Computed values

optB88-vdW//r2SCAN+rVV10 gives the reaction [C5H9O2]* + MoCl5 → Cl* + [C5H9O2]MoCl4* at a full inhibitor layer of pivalic acid (bound by tBuCOOH → C5H9O2* + ½ H2; 3.9 per nm²), less one molecule per cell, on bare TiN(100) (1.78 nm² cell) (remark: not checked against measurements; from a constrained structure, not a true saddle) a saddle-point energy relative to the isolated reactants of 1.27 eV.